Q: What does rev-vdW-DF2 give for the band of the O-H stretch of hydrogen-bonded OH bonded to Si (the lower in wavenumber of 2 such; one mode per cell) at the reacting site after the step O-HfCl3* + glycol → O-HfCl2(OCH2CH2OH)* + HCl (earlier: HfCl4 binds at O-H and loses Cl as HCl) on Q³ α-cristobalite SiO₂(101) surface (4.9 SiOH nm⁻²) (simulation cell of 1.6 nm²) (remark: the product may have lower forms)?
A: The mean length of the stretching bonds is 1.001 Å.